First-principles data

adsorbate-free Pd (111) facet, surface Pd atom (bonded to 9 Pd, and to O of the adsorbate; level with the adsorbate-free surface's top heavy atom) beside intact adsorbed Mo(CO)6, adsorbate coverage of 0.95 per nm² by PBEsol ΔSCF on r²SCAN+rVV10 geometries (remark: its lab check passed, but had no case like this; at best metastable, as a reacted form is lower) → core-level Pd 3d5/2 binding energy (from the Fermi level, calibrated to one measured line) 334.92 eV, core-level Pd 3d5/2 binding-energy shift (relative to the substrate's own line) -0.16 eV